DFT results

Calculations on an O atom (of a hydroxyl; neighbours In at 2.18 Å (which has 6 O), In at 2.21 Å (6 O); H at 0.980 Å; 0.98 Å from the defect) at interstitial H (charge -1; as a hydroxyl; nearest metals In at 2.3 Å, Zn at 2.4 Å, In at 2.6 Å, In at 2.7 Å and In at 3.4 Å) in amorphous InGaZnO_x (In/Ga/Zn molar ratio 4/1/1) with LAK ΔSCF on r2SCAN geometries (remark: a learned potential made the glass; it may ionize in a larger cell; metals trap two of the electrons, and in HSE06 such forms are almost never as stable as charge +1; includes a lasting rearrangement of the glass; without the cell's charged background, about 0.2 eV higher per unit of positive charge) yield an O 1s XPS binding energy shift vs. the mean over O atoms in the defect-free film of 1.00 eV. Calculations on interstitial Al in alpha-trisilicon tetranitride with DD-RSH-CAM (remark: a lower state may be missing; the guest may have taken a host atom's site; a charge may not be stable; this method missed its lab check) yield an E(-/2-) - E$_{VBM}$ of 5.46 eV and an E$_{CBM}$ - E(-/2-) of 1.79 eV. Calculations on a C dopant on an O site complexed with a Si dopant on a Ga site in β-gallium sesquioxide (lowest-energy configuration for each charge state) with hybrid DFT (HSE06) (remark: the pair may not be bound; not checked against measurements) yield an E(+/0) - E$_{VBM}$ of 3.02 eV, a ∂(ε(+1/0) − E$_{VBM}$)/∂P of -2 meV/GPa and a d[E$_{C}$ − ε(+1/0)]/dP of 48 meV/GPa. With r2SCAN + transition-state theory with a kT/h prefactor, we obtain for a Si dangling bond (backed by three Si) near the interface of Si2N2O on Si(001) (1.0 Å into the Si from interface 2, total charge 0, reaction: Si• + H2 → Si-H + H) (remark: one path at one site in one model; the released atom ends up bonded, not free; an end point may not be fully relaxed; the path dips below its end; the same calculation in HSE06 missed its lab check) a zero-point-corrected log10 of the reverse reaction rate in s⁻¹ at 125 °C of 3.4 and a zero-point-corrected log10 of the reverse reaction rate in s⁻¹ at 400 °C of 7.5. Calculations on off-center substitutional N at the Rh site in Rh$_{2}$Si (No. 62) (4c rhodium site, first neighbor a silicon atom 2.39 Å away) with r2SCAN + defect scattering theory (remark: not checked against measurements) yield an isotropic average of the dilute-limit defect resistivity per at.% of 57.7 μΩ cm per at.%, an a-axis residual resistivity per atomic percent in the dilute limit of 66.6 μΩ cm per at.%, a dρ_0,b/dc (c → 0) of 62.8 μΩ cm per at.% and a c-axis residual resistivity per atomic percent in the dilute limit of 43.8 μΩ cm per at.%. With optB88-vdW//rev-vdW-DF2, we obtain for MoOCl on Si-terminated tetragonal MoSi$_{2}$(112) (remark: the same calculation in rev-vdW-DF2 missed its lab check on binding energies) a harmonic ΔG$_{ads}$ at 200 °C, 10 Pa of -4.11 eV, a harmonic ΔG$_{ads}$ at 300 °C, 10 Pa of -3.81 eV and a harmonic ΔG$_{ads}$ at 400 °C, 10 Pa of -3.52 eV. With binary-encounter-Bethe (BEB) theory on Hartree-Fock orbitals with an ωB97M-V threshold, we obtain for gaseous CrBr3 (name: chromium tribromide) (remark: not checked against measurements; its ionization threshold is unsure; Hartree-Fock's electronic state may differ from DFT's) a total electron-impact ionization cross section at 100 eV of 13.3 Å², a total electron-impact ionization cross section at 200 eV of 10.3 Å², a total electron-impact ionization cross section at 500 eV of 5.95 Å² and a total electron-impact ionization cross section at 1000 eV of 3.59 Å². Calculations on the reaction Hf(acac)2* + F* + Hacac(g) → Hf(acac)3* + HF(g) at a top Hf atom (originally bonded to 6 F) on HfF4(100) (1.52 nm² cell) with RPBE//r2SCAN+rVV10 (remark: not checked against measurements; a state may be metastable) yield an energy change on ligand uptake of 2.43 eV. Calculations on a Zn atom (bonded to 4 O; 3.89 Å from the defect) at interstitial H (charge -1; as a hydroxyl; nearest metals Zn at 2.5 Å, Ga at 2.7 Å, In at 2.9 Å, Ga at 3.3 Å and Ga at 3.6 Å) in InGaZnO$_{4}$ (amorphous, low density, 5.24 g/cm³) with DFT (r2SCAN) (remark: such values missed their lab check; a learned potential made the glass; metals trap two of the electrons, and in HSE06 such forms are almost never as stable as charge +1; includes a lasting rearrangement of the glass) yield a ⁶⁷Zn quadrupole coupling constant (C_Q) of -20.6 MHz and an asymmetry parameter η of the electric field gradient tensor of 0.64. Calculations on the forward reaction of the aqueous equilibrium Si(OH)(CH$_{3}$)$_{2}$(OSi(OH)$_{3}$) + H$_{2}$O ⇌ Si(OH)$_{2}$(CH$_{3}$)$_{2}$ + Si(OH)$_{4}$ (1 M undissociated species in pure water, implicit solvent only) with LC-ωPBE-D3(BJ)/SMD//B3LYP-D4 (remark: checked against only a few measurements) yield a change in Gibbs energy on reaction at 25 °C of 6.0 kJ/mol. Calculations on the (11$\bar{2}$4) TB in MoP (WC structure) with LAK + Landauer transport (remark: the same calculation in r2SCAN missed its lab check on pure metals' clean boundaries) yield a RA of 1.50 fΩ m², a mean probability of electron backscattering at the interface of 51.6 % and a Landauer G/A of 0.3445 ×10¹⁵ S/m². With rev-vdW-DF2, we obtain for the elementary step CH$_{2}$CHC* → CHCHC* + H* at the N/Ti-terminated (100) surface of TiN (remark: not checked against measurements) a reaction energy at infinite separation of the adsorbed species of 1.00 eV.